[r2SCAN+rVV10 with HSE06 band edges] BiNbO₄(010)/MgAl₂O₄(111) interface: barrier height for holes going from the film to the substrate = 0.728 eV, barrier height for electrons going from the substrate to the film = -2.40 eV
[r2SCAN+rVV10 with HSE06 band edges] Si₃Ge(112) [diamond structure (110)]/GaP(110) interface: barrier height for holes going from the film to the substrate = 0.671 eV, barrier height for electrons going from the substrate to the film = -0.717 eV
[r2SCAN+rVV10 with HSE06 band edges] MgF₂(100)/LaSF(001) interface, lattice match 2: barrier height for holes going from the film to the substrate = -4.72 eV, barrier height for electrons going from the substrate to the film = 2.55 eV
[r2SCAN+rVV10 with HSE06 band edges] ScN(100)/Zr₃GeO₈(001) interface: barrier height for holes going from the film to the substrate = 2.95 eV, barrier height for electrons going from the substrate to the film = -1.84 eV
[r2SCAN+rVV10 with HSE06 band edges] CaF₂(110)/SnO₂(110) interface, lattice match 2: barrier height for holes going from the film to the substrate = -1.79 eV, barrier height for electrons going from the substrate to the film = 4.85 eV
[r2SCAN+rVV10 with HSE06 band edges] ZnTe(100)/AcOCl(001) interface: barrier height for holes going from the film to the substrate = 2.94 eV, barrier height for electrons going from the substrate to the film = -0.719 eV
[r2SCAN+rVV10 with HSE06 band edges] Tl₂BeF₄(100)/MoSe₂(0001) interface: barrier height for holes going from the film to the substrate = -1.65 eV, barrier height for electrons going from the substrate to the film = 2.02 eV
[r2SCAN+rVV10 with HSE06 band edges] GeSe(100)/BP(100) interface, lattice match 2: barrier height for holes going from the film to the substrate = 0.411 eV, barrier height for electrons going from the substrate to the film = -0.207 eV